When SrAg2F6 in P21/m is calculated with r2SCAN, the electric field gradient (EFG) Vzz at silver nuclei is -16.1 ×10²¹ V/m², the Ag-site field-gradient asymmetry parameter is 0.60, the electric field gradient (EFG) Vzz at strontium nuclei is 1.29 ×10²¹ V/m², the Sr-site field-gradient asymmetry parameter is 0.60, the absolute value of the nuclear quadrupole coupling constant of strontium is 9.50 MHz and the highest NQR transition frequency for Sr is 1.54 MHz.
We ran r2SCAN on Ga1 Mn1 Sc1 in Imma, #74 and found that its free-carrier plasma frequency is 3.74 eV, its √⟨v_F²⟩ is 3.73 ×10⁵ m/s, its ρλ is 14.4 ×10⁻¹⁶ Ω m², its minimum unscreened plasma frequency is 3.51 eV, its largest intraband plasma frequency is 4.02 eV and its ρ0λ along the best axis is 13.6 ×10⁻¹⁶ Ω m².
We ran r2SCAN+rVV10 on B2 Ba2 S6 Sr1 in C2/m, #12 and found that its electron effective mass at 7° from the normal to the ab plane is 0.65 m_0, its electron effective mass along [010] is 0.70 m_0 and its me* (7° from [100]) is 1.4 m_0.
When FeCoAs6 in C2/m is calculated with r2SCAN, the mean Bader basin volume V_Bader of Fe is 11.2 Å³, the mean Bader basin volume V_Bader of Co is 11.5 Å³ and the mean Bader basin volume V_Bader of As is 19.6 Å³.